DFT results

We ran PET-MAD-S 1.6 (machine-learned potential) on Hg$_{2}$PBr (R3m) (remark: without LO-TO splitting) and found that its top optical phonon is 301 cm⁻¹.